Simulation summary

With a learned potential, harmonic, on a structure that the potential relaxed and DFT didn't, we obtain for Ta2Mo3O14 in Pmn21 a lowest optical phonon at Γ (negative if imaginary) by a learned potential of 24 cm⁻¹, a highest phonon at Γ without the LO shift by a learned potential of 996 cm⁻¹, a lowest phonon among the waves that double the cell (negative if imaginary) by a learned potential of -68 cm⁻¹, a most imaginary phonon (negative, or 0 if there is none) by a learned potential of -68 cm⁻¹ and a top of the phonon spectrum by a learned potential of 1054 cm⁻¹.
With r2SCAN+D4 with the gap of G0W0@r2SCAN, with independent particles, we obtain for Cd₂Te₃I₂Br₂ in P3̄m1, #164 (gap: G0W0, wavelength: 193, period: 100, width: 30, height: 150) a film's refractive index n at 193 nm of 1.98 and a film's extinction coefficient k at 193 nm of 1.23.